DFT-r2SCAN predicts that monoclinic La3CuO5 in C2/m, No. 12 has a total magnetic moment per atom of 0.00 Bohr magnetons per atom. r²SCAN+rVV10 gives hexagonal Al2TiTe5 in P6_3/mmc, No. 194 a total magnetic moment per atom of 0.00 Bohr magnetons per atom. DFT-r2SCAN predicts that rhombohedral Sc2S3 in R-3c, No. 167 has a total magnetic moment per atom of 0.00 Bohr magnetons per atom. r²SCAN+U gives monoclinic Ni2MnFeH2Te2O12 in P2_1, No. 4 a total magnetic moment per atom of 0.00 Bohr magnetons per atom. r²SCAN+rVV10 predicts that orthorhombic Te2Se2O3 in P2_12_12_1, No. 19 has a total magnetic moment per atom of 0.00 Bohr magnetons per atom. r²SCAN+rVV10 gives CuC in P-3m1 a total magnetic moment per atom of 0.00 Bohr magnetons per atom. DFT-r2SCAN predicts that monoclinic Sc4B3Bi in Cm, No. 8 (remark: the magnetic order is undecided) has a total magnetic moment per atom of 0.01 Bohr magnetons per atom. r²SCAN+U+rVV10 predicts that monoclinic MoBr2 in P2_1/c, No. 14 has a total magnetic moment per atom of 1.33 Bohr magnetons per atom. DFT-r2SCAN predicts that tetragonal W2FeAl2Si4 in I4/mmm, No. 139 has a total magnetic moment per atom of 0.00 Bohr magnetons per atom. r²SCAN+U+rVV10 predicts that rhombohedral Co2B6O9F3(NO3) in R3, No. 146 (remark: the magnetic order is undecided) has a total magnetic moment per atom of 0.25 Bohr magnetons per atom. DFT-r2SCAN predicts that Zn3InGaN4 in P63mc has a total magnetic moment per atom of 0.00 Bohr magnetons per atom. DFT-r2SCAN predicts that orthorhombic La2HfO4 in Pmm2, No. 25 has a total magnetic moment per atom of 0.07 Bohr magnetons per atom.